DFT-PBE run on NbMoRu₂ (P4/mmm, #123), vanadium substituting for niobium, 1 in 8 finished: density of states within about 0.4 eV of the Fermi level = 1.063 states/eV per atom
DFT-r2SCAN run on ScNi2 (Fd-3m), Hf substituting for Sc, 25% Hf (remark: doubtful: the average over energy may be far from the value at the Fermi level itself, and can even change the other way) finished: density of states within about 0.4 eV of the Fermi level = 0.702 states/eV per atom
DFT-r2SCAN run on δ-AuSn (remark: doubtful) finished: density of states within about 0.4 eV of the Fermi level = 0.304 states/eV per atom
DFT (LDA) run on GaAlNAs (P3m1, #156), neutral interstitial arsenic, 36-atom cell finished: density of states within about 0.4 eV of the Fermi level = 0.126 states/eV per atom
vdW-DF run on Cu₂Cd₅ (P6₃/mmc, #194), neutral hydrogen at an interstitial site, 28-atom cell finished: density of states within about 0.4 eV of the Fermi level = 0.238 states/eV per atom
RPBE run on Ta₅NbN₆ (P6̄2m, #189) finished: density of states within about 0.4 eV of the Fermi level = 0.120 states/eV per atom
PBE+D3(BJ) run on TiMoSSe₃ (P3m1, #156), neutral antisite selenium on the molybdenum sublattice, 24-atom cell finished: density of states within about 0.4 eV of the Fermi level = 0.431 states/eV per atom
DFT-PBE run on RuNiSi₄ (P4/mmm, #123), gold substituting for ruthenium, 1 in 4 finished: density of states within about 0.4 eV of the Fermi level = 0.260 states/eV per atom
vdW-DF-C09 run on CoNiAl₂ (P4/mmm, #123), gold substituting for nickel, 25% Au finished: density of states within about 0.4 eV of the Fermi level = 0.518 states/eV per atom, spin polarisation near the Fermi level = -0.09 %, net spin moment of the cell = 2.085 μB, largest spin moment on one atom = 0.518 μB
DFT-PBEsol run on TiZrCN (P4mm, #99), vanadium substituting for zirconium (next to 5 C and 1 N), 12.5% V finished: density of states within about 0.4 eV of the Fermi level = 0.291 states/eV per atom
AM05 run on PtNiSi2 (Pmn21), Pd substituting for Ni, under -3.6% of biaxial strain in the (010) plane (on the ordered crystal's own axes), 25% Pd finished: density of states within about 0.4 eV of the Fermi level = 0.276 states/eV per atom
DFT-PBE run on WC-type vanadium(III) nitride, carbon substituting for nitrogen, 25% C (remark: doubtful) finished: density of states within about 0.4 eV of the Fermi level = 0.481 states/eV per atom
DFT-r2SCAN run on tetragonal Pt₃Al (P4/mbm, #127), zinc substituting for platinum (site 1 of 3), 4.17% Zn finished: density of states within about 0.4 eV of the Fermi level = 0.432 states/eV per atom
DFT-r2SCAN run on Ge3Si3C2 (P3m1), Al substituting for Ge (next to 1 Ge and 3 Si), 1 in 12 finished: density of states within about 0.4 eV of the Fermi level = 0.129 states/eV per atom
PBE+rVV10L run on TaTiN₂ (P4/mmm, #123) finished: density of states within about 0.4 eV of the Fermi level = 0.434 states/eV per atom
DFT-r2SCAN run on PtSeTe (Cm, #8), bromine substituting for selenium (site 2 of 3), 1 in 9 finished: density of states within about 0.4 eV of the Fermi level = 0.358 states/eV per atom
DFT-PBEsol run on Pt2Al3 (P-3m1), neutral Al vacancy (11-fold site), under -0.8% of biaxial strain in the (0001) plane, 45-atom cell finished: density of states within about 0.4 eV of the Fermi level = 0.229 states/eV per atom
DFT-r2SCAN run on CsSrGa4H4 (P2/m) finished: density of states within about 0.4 eV of the Fermi level = 0.168 states/eV per atom
DFT-PBEsol run on NiPdCo₄S₈ (F4̄3m, #216) finished: density of states within about 0.4 eV of the Fermi level = 0.536 states/eV per atom, energy of mixing from NiCo2S4 and PdCo2S4 in the I41/amd structure = 7.663 meV/atom
DFT (LDA) run on Ag2Cu3NiSn2 (Amm2), Bi substituting for Sn (site 1 of 2), 25% Bi finished: density of states within about 0.4 eV of the Fermi level = 0.375 states/eV per atom
DFT-PBEsol run on zirconium disilicide (Cmcm, #63), germanium substituting for silicon (next to 4 Si and 4 Zr), 25% Ge finished: density of states within about 0.4 eV of the Fermi level = 0.262 states/eV per atom
DFT-PBEsol run on IrCo₆ (R3̄, #148) (remark: doubtful) finished: density of states within about 0.4 eV of the Fermi level = 1.420 states/eV per atom
r2SCAN+D3(BJ)-ATM run on HfPtSe₂Te₂ (P3m1, #156), bismuth substituting for tellurium (next to 3 Pt), 1 in 8 finished: density of states within about 0.4 eV of the Fermi level = 0.286 states/eV per atom
DFT-PBEsol run on A15 Nb₃Ga finished: density of states within about 0.4 eV of the Fermi level = 1.246 states/eV per atom
rSCAN run on cubic Laves phase NaAu₂, silver substituting for gold, 1 in 16 (remark: doubtful: the k-mesh, or the interpolation on it, may be too coarse) finished: density of states within about 0.4 eV of the Fermi level = 0.253 states/eV per atom
DFT (LDA) run on Ti₃MoAl₈ (Imm2, #44) finished: density of states within about 0.4 eV of the Fermi level = 0.558 states/eV per atom
DFT-r2SCAN run on Cu₄TiP₂As₂ (P4/mmm, #123) finished: density of states within about 0.4 eV of the Fermi level = 0.496 states/eV per atom
DFT-PBE run on HfTaAlC (P3̄m1, #164), neutral antisite tantalum on the aluminum sublattice, 32-atom cell finished: density of states within about 0.4 eV of the Fermi level = 0.413 states/eV per atom
DFT-PBE run on Heusler Co₂FeSi, aluminum substituting for silicon, 1 in 8 (remark: doubtful) finished: density of states within about 0.4 eV of the Fermi level = 0.660 states/eV per atom, spin polarisation near the Fermi level = -40.42 %
DFT-r2SCAN run on TaWCo₆ (P6̄m2, #187), neutral nitrogen at an interstitial site, 24-atom cell finished: density of states within about 0.4 eV of the Fermi level = 0.615 states/eV per atom, spin polarisation near the Fermi level = -10.29 %, net spin moment of the cell = 9.233 μB, largest spin moment on one atom = 0.815 μB
DFT-PBE run on CoNi₃Si₈ (Cmmm, #65), germanium substituting for silicon (next to 2 Co, 2 Ni and 6 Si), 12.5% Ge finished: density of states within about 0.4 eV of the Fermi level = 0.217 states/eV per atom
DFT (LDA) run on ordered Si₀.₅Sn₀.₅ (R3m, #160), arsenic substituting for tin (next to 4 Sn), 1 in 16 finished: density of states within about 0.4 eV of the Fermi level = 0.159 states/eV per atom